First-principles data

Task: estimate the r2SCAN, static, by perturbation theory result for CuCdBS3 [#9].
Answer: static Kurtz–Perry effective NLO coefficient d_KP 23.15 pm/V and maximum co-polarised NLO coefficient d in the static limit 33.64 pm/V

Task: estimate the r2SCAN, static, by perturbation theory result for Mg(XeF2)2(BF4)2 [Fdd2].
Answer: static Kurtz–Perry effective NLO coefficient d_KP 0.35 pm/V and maximum co-polarised NLO coefficient d in the static limit 0.61 pm/V